Calculated properties

Within ωB97M-V with measured sublimation enthalpies, the reaction Co(Me-amd)2(g) → Co(s) + 2 C2H4(g) + 4 HCN(g) + 3 H2(g) (Me-amd: N,N'-dimethylacetamidinate) (remark: this method missed its lab check) is found to have a ΔH(298 K) of reaction of 5.44 eV. the surface step Zr(CH3C(CH2)CH3)I3* → ZrI3* + CH3C(CH2)CH3* on ZrAl3(110) (D023 structure, Al-terminated) was studied in optB88-vdW//rev-vdW-DF2 (remark: this method puts whole depositions too far uphill), where its ΔE_rxn (species adsorbed separately) equals 0.21 eV. isomerization of the cyclic adsorbate cyclo[CCHCHCHCH]* to ring-opened CHCHCHCHC* on Pt(111) was studied in harmonic transition-state theory on RPBE//rev-vdW-DF2, where its log10(k_f/s⁻¹) at 200 °C equals 1.0, its log10(k_f/s⁻¹) at 300 °C equals 3.2, its log10(k_f/s⁻¹) at 400 °C equals 4.7 and its base-10 logarithm of the reverse reaction rate constant in s⁻¹ at 300 °C equals -0.9. Within DD-PBE0 on HSE06 geometries, the N-N pair (N_O–N_O) in ordered Hf0.5Zr0.5O2 in Pc (polar orthorhombic phase, Hf and Zr in alternate (001) planes, charge -1, spin 1/2, on the O site with 2 Hf and 1 Zr at a mean 2.11 Å and the O site with 2 Hf and 2 Zr at a mean 2.19 Å, about C1 symmetry, nucleus: N with 2 Zr at 2.09 to 2.20 Å and 2 Hf at 2.11 to 2.18 Å, part of the defect, 2.84 Å from the atom with the most spin) (remark: this charge is never the stable one) is found to have a ¹⁴N isotropic hyperfine coupling constant of 6.08 MHz, a dipolar hyperfine coupling T of ¹⁴N (A∥ = A_iso + 2T) of 3.59 MHz, a ¹⁴N nuclear quadrupole coupling constant of -1.01 MHz and an atomic spin population (Voronoi partitioning) of 0.067 electrons. Substitutional Co on the Ge site (Co_Ge) in cristobalite-like germanium(IV) selenide in I-42d (each chemical potential set to the energy per atom of the pure element) was studied in r2SCAN+rVV10 with HSE06 band edges (remark: not checked against measurements), where its defect formation energy at mid-gap equals 0.98 eV and its most stable charge state with the Fermi level at midgap equals -1 e. Within optB88-vdW//rev-vdW-DF2, the reaction Ti(C6H6)2* → Ti(cyclo[CCHCHCHCHCH])(C6H6)* + H* on Si/Ti-terminated Ti5Si3(0001) (remark: this method puts whole depositions too far uphill; the program warned about an electronic state) is found to have a ΔE_rxn (species adsorbed separately) of -2.42 eV. iron monoaluminide (FeAl) in Pm-3m (tensile loading in the [100] direction, uniaxial stress state) was studied in RPBE (remark: not checked against measurements; in r2SCAN an instability sets in before the peak), where its engineering strain corresponding to the ideal tensile strength equals 15 %. Within r2SCAN, a Zn atom (bonded to 4 O; 2.61 Å from the defect) at interstitial H (charge -1; as H on metal; nearest metals Zn at 1.7 Å, Zn at 1.7 Å, Zn at 2.6 Å, In at 2.6 Å and In at 3.3 Å) in amorphous indium-zinc oxide (1:5 In:Zn) (remark: such values missed their lab check; a learned potential made the glass; usually not the lowest form at this charge) is found to have a nuclear quadrupole coupling constant C_Q of ⁶⁷Zn of 18.5 MHz and a η_Q of 0.75. Interstitial Ni (Ni_i) in zincite (zinc monoxide) (defects with charge +2 and 2 unpaired electrons, no phonon scattering by free carriers, mean over crystal directions) was studied in PBEsol (partly with r2SCAN force constants) + T-matrix and Boltzmann transport (remark: the same calculation in r2SCAN missed its lab check on dopants that give free carriers; the defect's scattering is probably a little low; leaves out scattering by the defect's spin or reorientation), where its threshold defect concentration (10% decrease in lattice thermal conductivity κ_lat, 300 K) equals 1.2e+19 cm^-3 and its threshold defect concentration (50% decrease in lattice thermal conductivity κ_lat, 300 K) equals 2e+20 cm^-3. a shorted capacitor of wurtzite Al0.67Sc0.33N (0001) between Mo(110) electrodes (8 cation planes thick, ordered alloy with zigzag chains of the rarer cation, bcc Mo strained to fit the film, single domain, with 1/3 F added for each outermost cation at its top interface, polarized away from the top interface) was studied in LDA on r2SCAN+rVV10 geometries (remark: not checked against measurements; an interface reacted), where its change in electron barrier height at the top interface relative to the stoichiometric interface equals 0.02 eV. Within HSE06 (relaxed in HSE06), interstitial O in amorphous Ga-Zn oxide (Ga:Zn = 1:2) (at a site where it rests at charge 0 as a peroxide ion, with O bonded to Ga at 1.97 Å, Zn at 2.29 Å, and O bonded to Zn at 2.05 Å, Ga at 2.11 Å, Zn at 2.21 Å) (remark: a learned potential made the glass; not checked against measurements, and a related check on crystals missed; the RPA puts such levels lower in energy; one site in one model) is found to have a trap depth E_c − E_t (0/2−) of 1.12 eV. the ionizing electron–Mn(CF3)(CO)5 collision in the gas phase that yields the Mn(CO)5 cation, a neutral CF3 fragment and 2 free electrons was studied in ωB97M-V//ωB97X-D3(BJ) (remark: not checked against measurements), where its thermochemical onset at 0 K equals 9.76 eV.